DFT (PBE) run on tetragonal aluminum tantalate (AlTaO₄) in I4₁md finished: energy relative to the C2/m structure = 54.81 meV/atom
MACE-MPA-0 (machine-learned potential) run on Se in Pbam (remark: doubtful: it includes the strain energy of another functional's geometry) finished: energy relative to the C2/m structure = -24.42 meV/atom